[HSE06@PBE] Bi2 Ge1 Te4, free-standing 2D crystal (remark: doubtful): conduction band minimum below the vacuum level = 3.95 eV
[HSEsol] ZrTiSn2S8 (zirconium titanium tin sulfide), free-standing 2D crystal: conduction band minimum below the vacuum level = 5.57 eV
[HSE06] Hf3SSe5, sheet: conduction band minimum below the vacuum level = 4.80 eV
[LDA] Cl1 In1 P1 Ta1, free-standing 2D crystal, biaxially strained in plane by +3% (remark: doubtful): conduction band minimum below the vacuum level = 4.28 eV
[PBEsol] InTe (indium telluride), free-standing 2D crystal, with the lattice vectors of InSe: conduction band minimum below the vacuum level = 3.73 eV
[HSE06@PBE] Ga1 Ge2 S5 Sb1, free-standing 2D crystal (remark: doubtful): conduction band minimum below the vacuum level = 4.25 eV
[PBEsol] WMoS4, sheet, on the lattice of WMoSe4: conduction band minimum below the vacuum level = 4.63 eV
[PBEsol] Bi1 Sb1 Te3, free-standing 2D crystal: conduction band minimum below the vacuum level = 4.55 eV